Calculated properties

decomposition of SiH3Cl* to SiH3* + Cl* over silicon-terminated tetragonal MoSi2(112) with preadsorbed fluorine (16.9 atoms/nm²), surface cell area 1.24 nm² by harmonic transition-state theory on rev-vdW-DF2 (remark: this method missed its lab check on clean surfaces' barriers; the layer has a lower arrangement that the search missed; the surface itself rearranges; may include a further rebuilding of the surface) → log10 of the probability of reaction per impinging gas molecule at 300 °C, provided the layer does not block it -26.7
hydrogenated amorphous SiCN with 21 atomic percent hydrogen (simulated as Si46N32C26H28), reaction Si-N + H2 → Si-H + H-N of one molecule with one Si-N bond, representative scissile bond of 1.79 Å, attacked Si center 4-fold coordinated by N, departing N 3-fold by Si, angled 115° and 124° from that bond by r2SCAN+rVV10 (remark: the glass is a bond-switching model; this glass's gap and easiest reactions may be those of defects) → zero-point contribution to the precursor-state energy (referenced to the gas-phase molecule and pristine glass) 0.16 eV, change in zero-point energy from the isolated gas molecule and empty glass to the transition state 0.12 eV, zero-point energy correction to the reaction energy (relative to the free gas and the empty glass) 0.32 eV
gaseous C3H6, name: propene by G0W0@ωB97X-D3(BJ)//ωB97X-D3(BJ) → ionisation energy of occupied level 7, counted from the highest, degenerate levels grouped 18.8 eV
hydroxylated bixbyite In2O3(111), with 3.4 bridging OH per nm², surface In atom (bonded to 5 O, and to O of the adsorbate; 1.4 Å below the adsorbate-free surface's top heavy atom) beside reacted acetylacetone (enol) (split into C5H7O2 (on In) and H (on O)), coverage 0.56 per nm² by HSE06 ΔSCF on r2SCAN+rVV10 geometries (remark: other products may be lower) → EB(In 3d5/2) − EB(substrate In 3d5/2) 0.11 eV
GeSe in the amorphous state, reaction Ge-Ge + HCl → Ge-Cl + H-Ge of one molecule with one Ge-Ge bond, bond with the minimum transition-state energy among those sampled by r2SCAN+rVV10 (remark: barely checked against measurements; a learned potential made the glass; probably about 0.2 eV too low, to judge by coupled cluster on molecules; the molecule may have easier ways to react; the attacked bond doesn't fully break) → transition-state energy above the molecule's lowest state beside the bond 0.67 eV
1L-HfOF2 in the NbOI2-type phase, relaxed from a polar initial structure by DFT-r2SCAN (remark: not checked against measurements; it has no polar well) → valence band edge referenced to the upper vacuum level -7.064 eV, E_CBM − E_vac (top side) -2.852 eV
interstitial H near the interface of nitrided SiO2 on Si(110), 5.1 Å into the amorphous SiO2 from interface 2, bonded to 1 O at charge +1, bonded to 1 Si at charge -1 by DFT-HSE06 (remark: one site in one model) → total spin magnetization in charge state 0 1 Bohr magnetons, q_IAO(H), charge state 0 0.01 e, peak single-atom spin from Hirshfeld population analysis, on H, in the 0 charge state 0.84 Bohr magnetons
amorphous GaZnO_x (Ga/Zn = 2/1), Ga atom (bonded to 5 O; 2.96 Å from the defect) at interstitial H (charge +1; as a hydroxyl; nearest metals Zn at 2.3 Å, Ga at 2.4 Å, Zn at 2.8 Å, Ga at 3.0 Å and Ga at 3.1 Å) by DFT-r2SCAN (remark: such values missed their lab check; a learned potential made the glass) → ⁷¹Ga C_Q -11.2 MHz, quadrupole asymmetry parameter η 0.69